When the lithium iron fluoride LiFeF$_{6}$ in R-3 is calculated with r2SCAN meta-GGA (remark: doubtful), the hole mass (harmonic mean over directions) is 6.593 m_e.